1. SiCl4 adsorbed on Si-terminated tetragonal MoSi2(112) precovered with 19.4 Mo per nm², 1.24 nm² cell: rev-vdW-DF2 (remark: an adsorbed state may be short-lived; it may split as it lands) shortest Cl–Mo bond length between adsorbate and surface 2.50 Å, longest Cl-Si bond length in the adsorbate 2.14 Å